HSE06 gives interstitial Ga near the interface of amorphous Al2O3 on amorphous InGa3Zn2O8 (1.8 Å into the amorphous InGa3Zn2O8 from interface 1, bonded to 4 O at charge +3, bonded to 3 O + 1 Zn at charge +1) (remark: one site in one model) a net spin moment of the cell at charge +2 of 1 μB, a Ga–O bond length, the shortest bond of the Ga atom, in charge state +2 of 1.849 angstrom, an atomic charge of Ga in the intrinsic atomic orbital basis, charge state +2 of 0.69 e and a largest local magnetic moment by Hirshfeld analysis, on Ga, charge state +2 of 0.41 μB.
r²SCAN+rVV10 predicts that the band of the bend of OH bonded to two Hf (the lower in wavenumber of 2 such; 2 modes per cell) at the reacting site after the step O-H* + MoF6 → O-MoF5* + HF on hydroxyl-terminated monoclinic HfO2(-111) with 2.3 terminal and 2.3 bridged OH per nm² (cell covering 1.3 square nanometres) (remark: such values missed their lab check in r2SCAN+rVV10; other bonds also changed, which the equation doesn't show; the product may have lower forms) has a harmonic vibrational frequency (intensity-weighted average) of 847 cm⁻¹ and a harmonic frequency with H replaced by D of 639 cm⁻¹.
PBEsol gives the band of the up-and-down vibration of H bonded to three Rh (one mode per cell) at the reacting site before the step OMe* + H* → MeOH (earlier: MeOH dissociates at a bond to H) on clean Rh(111) (cell covering 1.0 square nanometres) (remark: such values missed their lab check in r2SCAN+rVV10) a harm. freq. of 1149 cm⁻¹.
r²SCAN+rVV10 predicts that the tetragonal (P42/nmc) phase of Hf0.5Zr0.5O2 with cation-site La on 6.25% of cation sites and anion-site Cl on 3.12% of anion sites (fully relaxed, single Hf15Zr15La2O62Cl2 SQS) (remark: the tetragonal cell is distorted, and is tetragonal only on average) has a mean Bader charge on La atoms of 2.16 e, a mean Bader charge on Hf atoms of 2.73 e, a mean Bader charge on Zr atoms of 2.67 e, a mean Bader charge on Cl atoms of -0.71 e and a mean Bader charge on O atoms of -1.35 e.